Simulation summary

Q: What does r²SCAN give for GaCuTeS (I2_12_12_1) (temperature: 300)?
A: The lattice thermal conductivity in its best direction at 300 K by the Boltzmann equation in r2SCAN is 5.75 W/(m K), the mean lattice thermal conductivity with one isotope of each element at 300 K by the Boltzmann equation in r2SCAN is 5.54 W/(m K), the share of the heat-carrying phonons' scattering that is by four-phonon collisions at 300 K by the Boltzmann equation in r2SCAN is 12.8 %, the free path beyond which half of the heat is carried at 300 K by the Boltzmann equation in r2SCAN is 106.1 nm, the lattice thermal conductivity along a at 300 K by the Boltzmann equation in r2SCAN is 5.75 W/(m K) and the lattice thermal conductivity along b at 300 K by the Boltzmann equation in r2SCAN is 5.39 W/(m K).

Q: What does G₀W₀@r2SCAN give for Sc4Ru3Ga (R-3m)?
A: The lifetime of electrons at 2 eV by G0W0 is 11.2 fs, the inelastic mean free path of electrons at 2 eV by G0W0 is 2.6 nm, the inelastic mean free path of electrons at 5 eV by G0W0 is 0.5 nm, the lifetime of holes at 2 eV by G0W0 is 6.3 fs and the inelastic mean free path of holes at 2 eV by G0W0 is 0.9 nm.

Task: estimate the r²SCAN result for HoPtGe (Pnma).
Answer: formation energy -1.25 eV/atom

Q: What does r²SCAN give for the (01-18) surface of Ba3Mn2O8 (R-3m)?
A: The surface energy is 0.61 J/m2.